| Crystal | System | Functional | r(H–Cl) for the bond made in the reaction [Å] | MBO(H–Cl) for the bond formed during the reaction |
|---|---|---|---|---|
| ScCl3···CH3SH precursor complex on the gas-phase protolysis pathway to Sc(CH3S)Cl2 + HCl | singlet state | ωB97X-D3(BJ) | 3.45 | 0.00 |